At the LAK on r2SCAN geometries level, an In atom (with a share of the trapped electrons; neighbours O at 2.06, 2.18 and 2.20 Å; nearest metal In at 2.79 Å; 2.01 Å from the defect) at an O vacancy (charge 0; the missing O was bonded to 4 In; nearest metals In at 2.0 Å, In at 2.1 Å, In at 2.5 Å, In at 2.7 Å and Ga at 3.4 Å) in a-InGaZnO (In:Ga:Zn = 4:1:1) (remark: such values missed their lab check, which had only other elements; a learned potential made the glass) shows an indium-115 quadrupolar coupling C_Q of -343 MHz and an electric-field-gradient (EFG) asymmetry η of 0.44. According to r2SCAN meta-GGA, Au(S) Σ11 (113)/[1-10] symmetric tilt grain boundary, fcc Au host with S at the boundary (0.71 nm² per solute atom) (remark: only its sign was checked against measurements) has a Rice-Wang change in work of separation per solute atom, solute left in its as-cleaved position (negative if embrittling) of -1.44 eV and a W_sep(segregated) − W_sep(clean), as-cleaved solute position of -0.33 J/m2. At the r2SCAN meta-GGA level, the point defect Clᵢ in VN (P-6m2) (most stable configuration, Cl on the site of a displaced N atom, 6 V and 9 N neighboring Cl, host N left off lattice positions, relative to Cl₂ gas) (remark: not checked against measurements; the lowest interstitial has a host atom off its site, which may take a high barrier to reach; in the undisturbed crystal it would dissolve less, bind to vacancies much more strongly and perhaps move faster; the small cell strains the interstitial, raising its energy) shows a heat of solution without zero-point correction of 8.59 eV and a solution energy E_sol including zero-point energy of 8.66 eV. At the r2SCAN meta-GGA level, an O atom (neighbours Zn at 1.90 Å (which has 4 O), Zn at 1.96 Å (4 O), Zn at 1.98 Å (3 O), Zn at 2.01 Å (4 O); H at 2.27 Å; 2.27 Å from the defect) at interstitial H (charge -1; as H on metal; nearest metals Zn at 1.6 Å, Zn at 1.7 Å, Zn at 2.4 Å, Zn at 2.5 Å and In at 3.1 Å) in indium zinc oxide (amorphous, 1 In per 5 Zn) (remark: not checked against measurements; a learned potential made the glass; usually not the lowest form at this charge; without the cell's charged background, about 0.2 eV higher per unit of positive charge; with the core hole its sign may differ) shows an initial-state ΔBE(O 1s) vs. the O mean in the defect-free film of 0.12 eV and a defect-induced initial-state shift in the O 1s binding energy of the same atom of -0.55 eV. At the PBEsol on HSE06 geometries level, the point defect Au_Si in zinc-blende SiC (3C polytype, charge +2, spin 1/2, about C3v symmetry, nucleus: Au with 4 C at 2.09 to 2.10 Å, part of the defect, 2.1 Å from the atom with the most spin) (remark: transition-metal guests' couplings missed their lab check; the orbital term is left out, and may be large) shows a ¹⁹⁷Au isotropic hyperfine coupling constant of -30.7 MHz and a ¹⁹⁷Au hyperfine anisotropy parameter (A_∥ − a_iso)/2 of 20.2 MHz. According to TASK, Ga_As near the HfO₂/GaAs(110) interface (d = 7.3 Å from interface 1 on the GaAs side, upper GaAs (110) face contacting HfO₂, 4×Ga coordination) (remark: one site in one model; one charge is only metastable; the same calculation in HSE06 missed its lab check) has a trap energy E_T − E_V for the +2/+1 transition, with respect to the GaAs valence band of -0.68 eV and a trap energy E_T − E_V for the +1/0 transition, with respect to the GaAs valence band of -0.10 eV. According to DFT-LDA, gallium and yttrium co-doped AlN, rocksalt phase, at 12.5% and 12.5% of the cation sites, respectively (zero external stress, random alloy modelled by one Al₃₆Ga₆Y₆N₄₈ SQS) (remark: the same calculation in r2SCAN+rVV10 missed its lab check) has a ΔE relative to wurtzite of 293.6 meV per formula unit. At the DFT (PBEsol) level, polar o-ZrO₂ with 6.25% of the cations replaced by Er and 1.56% of the O sites left vacant as compensation ((001) film, ε_xx = ε_yy = +2%, single SQS cell (Zr₃₀Er₂O₆₃), lowest unconstrained switching pathway found, 32 f.u. switched) (remark: not checked against measurements; the path passes a structure below both polar states; its saddle is one of uniform reversal) shows a barrier height for polarization switching of 9.9 meV per formula unit. According to HSE06 on r2SCAN geometries, an H atom (neighbours Ga at 1.60 Å (which has 4 O), Zn at 1.84 Å (4 O); nearest O at 2.32 and 2.49 Å) at an O vacancy with one H 3.7 Å away (charge -1; as H on metal; the missing O was bonded to 1 Ga and 3 Zn; the metals nearest to the vacant site are Ga at 1.3 Å, Ga at 1.7 Å, Zn at 2.3 Å, Zn at 3.3 Å and Zn at 3.4 Å) in a-InGaZnO (In:Ga:Zn = 1:3:6) (remark: such values missed their lab check, which had only other elements; a learned potential made the glass; metals trap two of the electrons, and in HSE06 such forms are almost never as stable as charge +1) has a ²H quadrupole coupling constant C_Q of 0.059 MHz and an electric-field-gradient (EFG) asymmetry η of 0.58. According to HISS, the point defect Oᵢ in MgO (Fm-3m) (M_tot = 1 μ_B at q = +1, M_tot = 0 μ_B at q = 0) (remark: such values missed their lab check) has a spectral width of the emission at T = 0 K (e⁻ capture, initial q = +1) of 0.71 eV. According to collision-limit rate theory on ωB97M-V//ωB97X-D3(BJ), the gas-phase conversion of ScBr₃ to Sc(CH₃CH₂O)Br₂ via protonolysis by CH₃CH₂OH with release of HBr (remark: this method missed its lab check on rates; no saddle was found, and the real rate may be far lower; the pair may be trapped as a complex) has an upper bound on log10(reaction probability per collision) at 100 °C (high-pressure limit) of -1.0, an upper bound on log10(reaction probability per collision) at 200 °C (high-pressure limit) of -1.0, an upper bound on log10(reaction probability per collision) at 300 °C (high-pressure limit) of -0.9 and an upper bound on log10(reaction probability per collision) at 400 °C (high-pressure limit) of -0.9. At the RPBE//r2SCAN+rVV10 level, the etch step Cl(g) → Cl (on its neighbour Si), with none of the surface's bonds parted (the first reaction of Cl• near the Si-Si back bond of (*Si)2(*SiCl)SiCl; doped with As; As in place of a subsurface Si, two bonds from the site) on Si(100)-(2×1) slab fully Cl-capped at the dimers, one Cl per dimer atom (surface area of 1.18 nm² per cell) (remark: r2SCAN+rVV10 missed its lab check on barriers; a lower path may exist; another bond may react more easily; semilocal DFT tends to lower or remove radicals' barriers; the etchant has already bound at the start; the product is barely a minimum; the saddle covers only part of the step; the saddle may be that of another motion) shows a reverse activation barrier, E_a,rev of 0.01 eV. At the RPBE on rescaled r2SCAN geometries level, a freestanding 0.24 nm (110) film of ScAl (Pm-3m) (1-atom-thick layer) (remark: the relaxation wasn't fully converged) shows a density of states at the Fermi level of 1.46 states/(eV atom). According to r2SCAN+rVV10, three-coordinated Si defect (2 × Si, 1 × O neighbors) near the interface of Si(001) with HfO₂ (0.4 Å into the Si from interface 1, the upper (001) face of Si against HfO2, total charge 0, reaction: Si-H + H′2 → Si-H′ + HH′) (remark: one path at one site in one model; the products have a lower arrangement; the same calculation in HSE06 missed its lab check) has a reverse energy barrier of 1.89 eV and a reaction energy, ΔE of 0.16 eV. According to r2SCAN meta-GGA, cleavage through a sheet of Be on Cu sites in the (100) plane of Cu (Fm-3m) (3.92 Be per nm² or 1 per 4 primitive cells of the plane, neutral cell, cut between atomic planes 1.79 Å apart) has a rigid-body separation energy E_sep at a crack opening of 0.25 Å of 0.248 J/m2, a rigid-body separation energy E_sep at a crack opening of 0.45 Å of 0.664 J/m2, a rigid-body separation energy E_sep at a crack opening of 0.59 Å of 0.994 J/m2, a rigid-body separation energy E_sep at a crack opening of 0.65 Å of 1.138 J/m2, a rigid-body separation energy E_sep at a crack opening of 0.9 Å of 1.709 J/m2 and a rigid-body separation energy E_sep at a crack opening of 1.4 Å of 2.573 J/m2. At the PBE0-D4//rev-vdW-DF2 level, solid Cu(C14H28N3OS)2 (C14H28N3OS has SMILES CC(C)N(C(=O)N=C([S-])N(C(C)C)C(C)C)C(C)C) (molecular crystal in the P-1 structure, primitive cell of 1 formula unit) (remark: the same calculation in rev-vdW-DF2 missed its lab check on differences between like compounds; melting and decomposition are ignored; this method overstates metal-organics' vapor pressures, on average over tenfold; a very soft mode may overstate the entropy and pressure) shows a decadic logarithm of the saturation pressure p_sat in Pa at 25 °C of -8.4, a decadic logarithm of the saturation pressure p_sat in Pa at 225 °C of 3.6, a decadic logarithm of the saturation pressure p_sat in Pa at 275 °C of 5.2, a decadic logarithm of the saturation pressure p_sat in Pa at 325 °C of 6.5 and a sublimation point at 1 Torr of 460 K. According to r2SCAN meta-GGA, SiGe (F-43m) with N on 0.926% of the Ge sites (2.2×10²⁰ cm⁻³) (ordered alloy, periodic array of neutral dopants, at the undoped r2SCAN lattice, site symmetry 3m, no spin-orbit coupling) (remark: not checked against measurements; one dopant per cell can't show mixed charge states) has a number of free charge carriers in the host bands per impurity atom of 0.00. According to DD-RSH-CAM, P on O's site in rutile SnO2 (P42/mnm) (remark: this charge state isn't settled) has a distance between P and its nearest neighbor O in the +7 charge state of 1.52 Å and a magnitude of the P displacement from its lattice site for defect charge +7 of 1.80 Å. According to PBEsol ΔSCF on r2SCAN+rVV10 geometries, a C atom (in C6H18N3Zr; bonded to 3 H and N; one of 6 alike) of the adsorbed product of the step O-H* + Zr(NMe2)4 → O-Zr(NMe2)3* + HNMe2 on (OH + H)/Ge(100)-(2×1) (one pair per dimer, all OH on one side of the row) (coverage = 0.78/nm2) (remark: its lab check passed, but had no case like this; the product may have lower forms) has a C 1s BE (vs. E_vac of the adsorbate-free surface, one-point calibration to experiment) of 290.32 eV. At the rev-vdW-DF2 level, the AbC AbC-stacked PtSSe/SnS₂ heterobilayer with PtSSe on top, ordered S-Pt-Se from the bottom (stacking written from the bottom layer up, anion sites capitalized, lattice mismatch fully accommodated by strain) (remark: not checked against measurements; sensitive to the choice of valence shells) shows an interlayer separation measured between the facing planes of atoms of 2.703 Å. According to r2SCAN with half a core hole, a random O atom in amorphous InGaZnO4 (cooled at 270 K/ps) (defect-free) (remark: such values missed their lab check; a learned potential made the glass) has an O K-edge onset (σ = 0.25 Mb, 1 eV broadening, calibrated to expt. ZnO peak, avg. of 64 sites) of 531.93 eV, an O K-edge onset (σ = 0.25 Mb, 1 eV broadening, calibrated to expt. ZnO peak, min. of 64 sites) of 530.56 eV, an upper end of the range of oxygen K-edge onsets across 64 sites (defined at 0.25 Mb, 1 eV spectral broadening, energy axis calibrated with the measured ZnO peak) of 532.93 eV, a standard deviation (1σ) of the O K-edge absorption onset over 64 sites of 0.53 eV, a photon energy at which the O K-edge cross-section first reaches 0.25 Mb, averaged over the 3 sites bonded to 2 Ga and 1 Zn (1 eV broadening, calibrated to the measured ZnO peak) of 532.50 eV and an O K-edge XAS onset energy averaged over the 4 sites coordinated by 3 Ga (at a cross section of 0.25 Mb, broadened by 1 eV, aligned to the experimental ZnO peak) of 532.79 eV. According to RPBE//rev-vdW-DF2, the reaction TiCpCl3(g) + 7/2 SiH3CH3(g) → TiSi2(s) + 3/2 SiCl2(g) + 17/4 C2H2(g) + 35/4 H2(g) (remark: this method missed its lab check, putting depositions too far uphill) has an electronic reaction energy ΔE_r of 14.36 eV, a reaction free energy at 200 °C with each gas at 1 bar of 6.95 eV, a reaction free energy at 300 °C with each gas at 1 bar of 5.66 eV and a reaction free energy at 400 °C with each gas at 1 bar of 4.36 eV. At the RPBE ΔSCF on r2SCAN+rVV10 geometries level, an O atom (in Cl3MoO; bonded to Mo) of the adsorbed product of the step MoOCl4 → MoOCl3* + Cl* on clean (111) surface of rhodium (coverage = 1.01/nm2) (remark: its lab check passed, but had no case like this; the product may have lower forms) shows an O 1s core-level binding energy relative to E_F (calibrated against one experimental peak) of 529.86 eV. At the r2SCAN meta-GGA level, an O vacancy close to the SiO₂/Al₀.₂₅Ga₀.₇₅N interface for the two polar orientations of Al₀.₂₅Ga₀.₇₅N (1.1 Å into the amorphous SiO2 from interface 2, the N face, (000-1), of Al0.25Ga0.75N against SiO2, total charge 0, reaction: Si-Si + H2O → Si-OH + H-Si) (remark: one path at one site in one model; the bonds that change differ from those named; an end point may not be fully relaxed; more than one step, with one saddle converged; the path dips below its end; the reactants have a lower arrangement; only H's modes are counted, with one too many at the saddle; not checked against measurements) shows a zero-point energy contribution to the forward reaction barrier for hydrogen (¹H) of -0.052 eV, a zero-point energy correction to the forward activation energy, with deuterium of -0.037 eV, a ΔZPE‡_rev (H) of 0.024 eV, a ZPE correction to the reverse activation energy (D) of 0.017 eV, a zero-point energy of the products minus that of the reactants, with hydrogen of -0.076 eV and a zero-point vibrational energy (ZPVE) correction to the energy of reaction, deuterium case of -0.054 eV.